| compound | case | method | remark | relative energy of interstitial F, referenced to the most stable F state there [eV] |
|---|---|---|---|---|
| F diffusion along the W(110)/N-terminated TiN(111) coincidence interface | matched at 14:13 surface cells, rotated by 0.8°, TiN strained by 0.8% and -2.2% | DFT (PBEsol) | the same calculation in r2SCAN missed its lab check; an idealized interface; metastable, as the host can rebuild around the defect | 1.12 |